Computed values

[harmonic transition-state theory on optB88-vdW//rev-vdW-DF2] the reaction AlBrI3* → AlBrI2* + I* on Al-terminated Al3Ta(110) (remark: the same calculation in rev-vdW-DF2 missed its lab check on barriers; a bond is so stretched that an adsorbate may be little more than its pieces; an earlier saddle may be higher): lg(k_fwd/s⁻¹) at 200 °C = 11.6, lg(k_fwd/s⁻¹) at 300 °C = 11.7, lg(k_fwd/s⁻¹) at 400 °C = 11.8
[r2SCAN on r2SCAN+rVV10 geometries] adsorbate-free Ru(0001), intact adsorbed NO, surface coverage 0.99 nm⁻²: work function Φ of the adsorbate/substrate system = 5.36 eV
[r2SCAN+rVV10] FSG (SiOF) with 7 at.% F (modeled as Si36F8O68), reaction Si-O + H2 → Si-H + H-O of one molecule with one Si-O bond, single typical site: bond length 1.62 Å, Si under attack with 4 O neighbors, departing O with 2 Si neighbors and a bond angle of 128° (remark: the glass is a bond-switching model; a higher saddle may lie on the way): calculated E_g(Γ) at the transition state = 5.26 eV
[PBEsol on rescaled r2SCAN geometries] RuSi (space group Pm-3m), substrate-free layer, 0.44 nm thick, parallel to the (100) plane, 3 atomic layers thick, Si-terminated top and bottom, current in the [010] direction at 300 K (remark: not checked against measurements): Sharvin conductance per unit width = 5.19 G₀/nm, ballistic conductance per unit cross-sectional area = 0.922 ×10¹⁵ S/m², ballistic conductance per area normalized to the bulk value = 2.03, conductivity relative to bulk at the same constant relaxation time = 1.22